DFT results

- orthorhombic MoO₃(100)/rhombohedral Sb₂Te₃(0001) stack: r2SCAN+rVV10 work of separation 0.358 J/m², shortest distance across 3.11 Å, interface dipole 2.19 eV
- amorphous Hf0.5Si0.5O1.45N0.36 on GaN: r2SCAN with hybrid band edges (remark: a learned potential made the glass; this method failed a lab check: barrier for electrons) electron barrier 2.66 eV
- tetragonal Ir₃Si(101)/fcc Au(111) stack: r2SCAN+rVV10 work of separation 2.75 J/m², shortest distance across 2.52 Å, contact potential -0.0453 eV
- orthorhombic Si₂N₂O(110) grown on orthorhombic Mg₂SiO₄(010): r2SCAN+rVV10 with HSE06 band edges valence offset (film less substrate) 1.58 eV, conduction offset (film less substrate) 1.45 eV
- junction between AlₓGa₁₋ₓSb (x = 0.0625) and InAs on a (001) In₀.₀₆₂₅Al₀.₉₃₇₅Sb substrate: HSE06 + SOC electron barrier from the first layer into the second -0.833 eV, hole barrier from the first layer into the second 0.494 eV, calculated first layer's gap 0.477 eV, calculated second layer's gap 0.139 eV
- tetragonal Ba₂ZrO₄(001) grown on tetragonal CdSiAs₂(101): r2SCAN+rVV10 with HSE06 band edges valence offset (film less substrate) -1.01 eV, conduction offset (film less substrate) 2.14 eV
- orthorhombic PtGe(001)/tetragonal AlGaAs₂(001) [zincblende (100)] stack: r2SCAN+rVV10 (remark: this method failed a lab check: work of separation) work of separation 1.50 J/m²
- cubic magnesium peroxide (MgO₂) (space group Pa3̄, No. 205): r2SCAN meta-GGA formation energy -1.9 eV per atom [observed: formation enthalpy = -148.9 kcal/mol (298 K)]
- bcc Li(110)/rhombohedral NiS(112̄0) stack, lattice match 3: r2SCAN+rVV10 work of separation 3.39 J/m², shortest distance across 2.25 Å, contact potential -2.06 eV
- orthorhombic Ir₂Si(010) contact to hexagonal AlN(112̄0): r2SCAN+rVV10 with HSE06 band edges (remark: this method failed a lab check: a barrier's change between two metals on one substrate) electron barrier 2.93 eV, hole barrier 2.72 eV
- tetragonal Ta₂Ni(110) contact to tetragonal ZrO₂(001): r2SCAN+rVV10 with HSE06 band edges (remark: this method failed a lab check: a barrier's change between two metals on one substrate) electron barrier 1.04 eV, hole barrier 4.65 eV
- CsCl-type NdZn(100)/cubic MgS(100) stack: r2SCAN+rVV10 (remark: this method failed a lab check: work of separation) work of separation 1.42 J/m²
- P4/mmm Ba2Nb5O9(001) on Fm-3m MgO(100): r2SCAN+rVV10 with HSE06 band edges (remark: this method failed a lab check: a barrier's change between two metals on one substrate) electron barrier 3.32 eV, hole barrier 3.37 eV
- Fm-3m Cs2TeBr6(111) on Cmcm TlI(001): r2SCAN+rVV10 work of separation 0.273 J/m², shortest distance across 3.50 Å, interface dipole -0.457 eV
- two-layer Li₂WS₄ slab: r2SCAN+rVV10 (remark: this method failed a lab check: work of separation) work of separation 0.145 J/m²
- rhombohedral NaNO₃(101̄1) grown on monoclinic ZrS₃(001): r2SCAN+rVV10 with HSE06 band edges valence offset (film less substrate) -1.11 eV, conduction offset (film less substrate) 2.06 eV